First-principles data

Zr6AlGa2N3 in C2/m | LDA | average DOS within approximately ±0.4 eV of the Fermi level 0.372 states/eV per atom
YTiB4 in Pmmm | r²SCAN | average DOS within approximately ±0.4 eV of the Fermi level 0.228 states/eV per atom | GH 179.3 GPa | Young's modulus (Voigt–Reuss–Hill average) 413.5 GPa | ω_max(Γ) of the simulation cell 889.8 1/cm | mixing enthalpy with respect to P6/mmm YB2 and P6/mmm TiB2 100.3 meV atom⁻¹ | Poisson's ratio (Voigt–Reuss–Hill average) 0.153